Simulation summary

We ran HSE06 on a Si vacancy near the interface of Si3N4 on Si(001) (2.5 Å into the Si from interface 1, at a site bonded to 4 Si) (remark: one site in one model; includes a wider rearrangement of the stack; the carrier is trapped on other atoms nearby; its rebonding leaves an atom further out short of a bond; not converged with the cell's size; this method missed its lab check; includes rebonding) and found that its vertical transition level relative to the Si valence band maximum, q = 0 → -1 is 1.43 eV, its Franck-Condon relaxation energy in charge state -1 after the vertical transition from 0 is 0.78 eV and its mass-weighted displacement ΔQ between charge states 0 and -1 is 5.9 amu^½ Å.